At the r2SCAN meta-GGA level, interstitial O in amorphous In-Ga-Zn-O with an In:Ga:Zn atomic ratio of 2:1:2 (where the defect of charge 0 is a peroxide species, first O coordinated to Zn at 2.00 Å and In at 2.14 Å, second to Zn at 1.93 Å and In at 2.27 Å, EF at the bottom of the conduction band, with respect to 1/2 O2) (remark: a learned potential made the glass; not checked against measurements, and a related check on crystals missed; one site in one model; includes a lasting rearrangement of the glass) shows a formation energy (charge -2) of 0.03 eV.

According to optB88-vdW//rev-vdW-DF2, SiH4 adsorbed on Ir(111) precovered with 7.8 Cl per nm² (1.03 nm² cell) (remark: the same calculation in rev-vdW-DF2 missed its lab check on clean surfaces; a pose with a barely broken bond is lower; an adsorbed state may be short-lived; only a state on top of the layer, and a chemisorbed one may have been missed; it may split as it lands; the search may have missed a lower arrangement of the layer) has an adsorption energy (negative if bound) of -0.24 eV.

According to HSE06 at r²SCAN's lattice, a pair made of a substitutional O impurity at the As site and the Al vacancy (O_As–V_Al) in zinc-blende AlAs (space group #216) (charge -2, C3v symmetry, local vibrational mode: the 2nd highest of 4) (remark: may lie within the host's longitudinal optical band) has a harmonic wavenumber (64-site cell, one k-point) of 412 cm-1.

At the rev-vdW-DF2 level, the band of the O-H stretch of hydrogen-bonded OH bonded to two Al (the 4th highest in wavenumber of 4 such; one mode per cell) at the reacting site after the step O-H* + (O)2HfCl2* → (O)3HfCl* + HCl (earlier: HfCl4 binds at O-H and loses Cl as HCl, then the grafted group loses Cl as HCl to another O-H) on hydroxyl-covered (0001) face of alpha-Al2O3 with 15.3 bridged OH groups/nm² (1.4 nm² per periodic cell) (remark: the product may have lower forms) shows a mean length of the stretching bonds of 0.980 Å.

At the TASK level, an O vacancy near the interface of amorphous Al2O3 on monolayer WSe2 (4.1 Å into the amorphous Al2O3 from interface 1, at a site bonded to 4 Al) (remark: one site in one model; includes a wider rearrangement of the stack; not converged with the cell's size; an unsure charge correction; a lower structure may be missing; the same calculation in HSE06 missed its lab check) shows an effective correlation energy U (charge +1) of -1.24 eV.

At the r²SCAN+rVV10 level, the band of the symmetric C-H stretch of CH2 bonded to two C (one mode per cell) at the reacting site after the step N-H* + Si(nPr)(OMe)3 → N-Si(nPr)(OMe)2* + MeOH on β-Si3N4(0001) with 6.0 NH2 and 6.0 NH per nm² (1.5 nm² cell) (remark: such values missed their lab check in r2SCAN+rVV10; the product may have lower forms) shows a harmonic wavenumber of 3011 cm-1, an anharmonic wavenumber (Morse estimate) of 2879 cm-1 and a harmonic wavenumber with D in place of H of 2190 cm-1.

At the r²SCAN + one-dimensional multiphonon theory with HSE06 coupling level, Pb on Zn's site in zinc-blende ZnS (space group F-43m) (net spin 1 μB at charge +1 and 0 μB at charge 0) (remark: other routes probably dominate; depends on where the coupling is taken; such values missed their lab check badly, and real capture can be far faster) shows a direct multiphonon capture cross-section at 300 K (hole capture at charge 0) of 1.8e-19 cm².

According to ωB97M-V/SMD//B3LYP-D4 with no outer waters, the aqueous species ScF3(OH)(H2O)2⁻ (singlet with a distorted octahedral ligand arrangement) has a lowest Wiberg bond order from Sc to F of 0.52, a highest Wiberg bond order from Sc to F of 0.59, a Wiberg bond order from Sc to hydroxide of 0.68, a lowest Wiberg bond order from Sc to water of 0.23 and a highest Wiberg bond order from Sc to water of 0.24.

According to HSE06 hybrid DFT, a pair made of a substitutional Mg impurity at the Al site and a substitutional Mg impurity at the Al site (Mg_Al–Mg_Al) in wurtzite AlN (space group #186) (charge +1, spin 3/2, about C1 symmetry, nucleus: Al with 4 N at 1.86 to 1.91 Å, 3.74 Å from the atom with the most spin) (remark: the isotropic part lacks core polarization) has a principal ²⁷Al hyperfine value (smallest in size) of -9.38 MHz, a principal ²⁷Al hyperfine value (middle in size) of -11.1 MHz and a principal ²⁷Al hyperfine value (largest in size) of -11.4 MHz.

According to optB88-vdW on rev-vdW-DF2 geometries, an ordered monolayer of the amine C6H7N (R-NH2 → RNH2*, R = phenyl) on clean monoclinic ZrO2(001) (molecules packed at 2.48 per nm², 2 to a cell) (remark: this kind of calculation missed its lab check; such changes were mostly too negative; the surface may rebuild to a lower form; includes a rearrangement of the surface) has a change in work function on coating (the step in the vacuum level, with no band bending) of -1.30 eV.

According to r2SCAN meta-GGA, a substitutional vanadium impurity at the Y site in cubic Y2O3 (yttrium site having 6 oxygen neighbours, mean distance 2.28 Å, excess of spin-up over spin-down worth 2 μB at charge 0 and 3 μB at charge -1) (remark: the host also self-traps holes; from an extrapolated curve; such barriers missed their lab check, and real ones can be far lower) has a classical capture barrier from the configuration-coordinate curves (hole capture at charge -1) of 1.24 eV.

At the HSE06 on r²SCAN+rVV10 geometries level, Ca-Zr co-doped h-BN-like GaN (16.7% Ca, 16.7% Zr of cation sites), constrained to be planar (in-plane lattice fixed to that of wurtzite (0001) at +2% biaxial strain, one Ga32Ca8Zr8N48 special quasirandom structure) (remark: not checked against measurements) shows an energy relative to the wurtzite film of 255.4 meV per formula unit.

At the r2SCAN meta-GGA level, decohesion at a (001) layer of aluminum atoms substituting for silicon in MoSi2 (space group #139) (C11b-type structure, Al coverage 2.44 nm⁻² (1 per 4 in-plane primitive cells), neutral supercell, cut across a 1.33 Å interplanar gap, both faces Si-terminated, Al on the post-cleavage relaxed surface) shows a work function (of the face with Al) of 4.23 eV.

At the rev-vdW-DF2//r²SCAN+rVV10 level, the etch step (*Cl)2(*O)2(*OH)InCl → the surface without it + InCl3(g) (InCl3 leaving; once the site has reacted with 3 HCl) on bare bixbyite In2O3(111) (1.78 nm² cell) (remark: not checked against measurements; it's only for a move to another site; other bonds change too) shows a reaction energy (to the adsorbed products, before desorption) of -0.04 eV.

At the HSE06 on r²SCAN+rVV10 geometries level, 6-layer MoS2 film, AbA–CaC–BcB–CaC–AbA–BcB stacked from the bottom (registry given bottom first, anions in caps) (remark: not checked against measurements) shows a mean electrostatic potential at layer 2's atoms minus layer 1's (from the bottom) of 56.7 mV, a mean electrostatic potential at layer 3's atoms minus layer 2's (from the bottom) of 51.0 mV, a mean electrostatic potential at layer 4's atoms minus layer 3's (from the bottom) of -50.9 mV, a mean electrostatic potential at layer 5's atoms minus layer 4's (from the bottom) of -51.7 mV and a mean electrostatic potential at layer 6's atoms minus layer 5's (from the bottom) of -56.7 mV.

According to RPBE//rev-vdW-DF2, the reaction Ru(chd)(CO)3* → Ru(CO)3* + chd* on Ru(10-15) precovered with 5.9 CO per nm² (1.69 nm² cell, chd: 1,3-cyclohexadiene) (remark: the barrier may be far too high, as the path may not begin at the reactant's lowest pose; any barrier to entering the layer is left out; DFT didn't follow the whole path) has an energy of the transition state relative to the gas-phase reactant of 1.56 eV.

According to r²SCAN+rVV10, the etch step (*Ge)GeBr3 + Br2(g) → *GeBr + GeBr4(g) (Br2 breaking the last Ge-Ge back bond) on Ge(111), with one H on each top Ge atom (1.25 nm² cell) has a zero-point correction to the reaction energy (from the separated reactants to the separated products) of 0.02 eV.

According to PBEsol + harmonic transition-state theory on rescaled r²SCAN geometries and vibrations, F migration by the interstitial mechanism in ZrSi2 (space group Cmcm) (in the fastest direction, along [100], under 1 bar of F2, as if the solution stayed dilute and no compound formed) (remark: not checked against measurements; beyond the dilute limit, so only a formal value) has a log10 of the permeability in atoms/(m s) (100 °C) of 18.5 and a log10 of the permeability in atoms/(m s) (400 °C) of 18.4.

At the TASK level, In on Si's site near the interface of amorphous SiO2 on amorphous InGaZnO4 (2.1 Å into the amorphous SiO2 from interface 2, at a site bonded to 4 O) (remark: one site in one model; includes a wider rearrangement of the stack; involves a charge at which the stack's own anions bond to each other; not converged with the cell's size; the same calculation in HSE06 missed its lab check) shows a transition level above valence band of amorphous InGaZnO4 (+1/-1) of 0.08 eV.

At the r²SCAN ΔSCF on r²SCAN+rVV10 geometries level, a surface O atom (bonded to 3 Hf, and to Hf of the adsorbate; 2.7 Å below the adsorbate-free surface's top heavy atom) beside the adsorbed product of the step O-Hf(NEtMe)3* + H2O → O-Hf(NEtMe)2(OH)* + HNEtMe (earlier: Hf(NEtMe)4 binds at O-H and loses NEtMe as HNEtMe) on amorphous HfO2 with a surface OH density of 6.7 nm⁻² (surface coverage 0.84 nm⁻²) (remark: its lab check passed, but had no case like this; one small patch, and a learned potential made the glass; the product may have lower forms) shows a core-level O 1s binding energy (from the vacuum level of the adsorbate-free surface, calibrated to one measured line) of 534.92 eV, a core-level O 1s binding-energy shift (relative to the substrate's own line) of 0.57 eV, an initial-state part of the O 1s shift (relative to the substrate's own line) of 0.46 eV and a final-state (screening) part of the O 1s shift (relative to the substrate's own line) of 0.11 eV.

At the r²SCAN molecular dynamics level, the recoil ejection of W from the surface of adsorbate-free W(100) (kick 25° from the outward normal at a random open azimuth to the outermost W atom with 9 W-W bonds to the surface, 0.80 nm² cell at 0 K, single trajectory after a 13.4 eV recoil) shows a greatest force pulling the W back of 3.47 eV/Å, a rise of the W at the greatest force of 0.74 Å, an angle of its flight from the normal (as the W comes clear) of 72 degrees, a kinetic energy of its lateral motion (as the W comes clear) of 3.82 eV, a kinetic energy of the slab (as the W comes clear) of 0.96 eV and a largest displacement in the slab (as the W comes clear) of 0.37 Å.

At the GGA-PBEsol level, random substitution of rhodium by rhenium in Rh (space group #225) (2.9 defects per 100 lattice sites) shows a typical distance from Re to the nearest Re of 4.16 Å, a typical distance from Re to the nearest Rh of 2.63 Å and a typical distance from Rh to the nearest Rh of 2.66 Å.

At the LAK level, Li2Sn5 (space group P4/mbm) (r2SCAN structure) shows a product ρλ of resistivity and mean free path (constant mean free path, along a) of 10.9 ×10⁻¹⁶ Ω m², a product ρλ of resistivity and mean free path (constant mean free path, along c) of 10.5 ×10⁻¹⁶ Ω m² and a product ρλ of resistivity and mean free path (constant mean free path, from the conductivity's mean over directions) of 10.7 ×10⁻¹⁶ Ω m².

According to RPBE, a single Pd adatom on 1 ML pseudomorphic Pd/Cu(100) (remark: the same calculation in r2SCAN+rVV10 missed its lab check on metal adatoms; the adatom is partly embedded, or the surface buckles under it; the added element's arrangement is assumed) has an adsorption energy from the free atom (negative if bound) of -2.609 eV.

According to GGA-PBEsol, a single Fe adatom at a B step (with a triangular microfacet) of Pt(111) has a distance to the nearest Pt atom (at the step's foot) of 2.43 Å, a Bader charge (at the step's foot) of 0.76 e and a magnitude of its Hirshfeld spin moment (at the step's foot) of 3.43 μB.

At the r2SCAN meta-GGA level, an O atom (bonded to 2 In and 1 Ga; 3.16 Å from the defect) at an O vacancy (charge +2; the missing O was bonded to 4 In; nearest metals In at 2.1 Å, In at 2.2 Å, In at 2.2 Å, In at 2.2 Å and Ga at 3.4 Å) in amorphous InGaO_x (In/Ga = 1/1) (remark: such values missed their lab check; a learned potential made the glass) shows a quadrupole coupling C_Q of ¹⁷O of 5.36 MHz and a field-gradient asymmetry η of 0.37.

At the DD-RSH-CAM level, a substitutional Bi impurity at the Ca site (Bi_Ca) in CaF2 (space group #225) (remark: a further charge may be stable) shows a lowest stable charge of -3 e.

According to r²SCAN + harmonic transition-state theory, V_O near the SiO2/4H-SiC interface, polar (0001) and (000-1) faces (5.2 Å into the amorphous SiO2 from interface 1, the Si face, (0001), of 4H-SiC against SiO2, total charge +1, reaction: Si-H-Si → Si-Si + H on a nearby anion) (remark: one path at one site in one model; the products have a lower arrangement; only H's modes are counted; no tunnelling; not checked against measurements) has a kinetic isotope effect on the reverse rate, hydrogen over deuterium (at 125 °C) of 4.6 and a kinetic isotope effect on the reverse rate, hydrogen over deuterium (at 400 °C) of 2.6.

According to GGA-PBEsol, the band of the W-F stretch of F bonded to W (the higher in wavenumber of 2 such; one mode per cell) at the reacting site after the step O-H* + O-WF5* → (O)2WF4* + HF (earlier: WF6 binds at O-H and loses F as HF) on amorphous InGaZnO4 with 6.9 OH per nm² (1.2 nm² cell) (remark: not checked against measurements; one small patch, and a learned potential made the glass; the product may have lower forms) has an infrared intensity (per cell, field normal to the surface) of 110 km/mol.

At the r²SCAN on r²SCAN+rVV10 geometries level, a vacuum-separated Hf0.5Zr0.5O2 (111) slab containing 5 cation planes and constructed from the nonpolar orthorhombic structure (space group Pbcn) (alternating Hf/Zr planes, NH replacing O at a coverage of 2 per 48 Å² per side, indexed to a 4.9 × 5.7 × 5.2 Å cell) (remark: not checked against measurements; it may have no barrier to the lower form; sensitive to the arrangement of H; only metastable) shows a magnitude of the difference between its faces' vacuum levels of 0.13 eV.

At the HSE06 hybrid DFT level, Zr on Ga's site in zinc-blende GaP (space group F-43m) (charge -1, spin 1, about Td symmetry, nucleus: P with 4 Ga at 2.35 to 2.36 Å, 5.98 Å from the atom with the most spin, mean of 12 alike) (remark: the isotropic part lacks core polarization) shows an isotropic ³¹P hyperfine coupling a of 7.66 MHz and an axial ³¹P hyperfine coupling b (A∥ = a + 2b) of 0.70 MHz.

According to PBE0-D3(BJ)/SMD//B3LYP-D4, the aqueous cleavage of the Si-N bond of Si(OH)3-NHSi(NH2)3 (a cluster model of silicon nitride) by F⁻ (3 further explicit waters, etchant at 1 mol/L, an alternative to the lowest path found, associative path) (remark: this method missed its lab check; ωB97M-V's Si-N barriers are far below those from measured etch rates) has a Gibbs energy barrier at 25 °C (largest rise from the reactants or any minimum reached first) of 66.8 kJ/mol.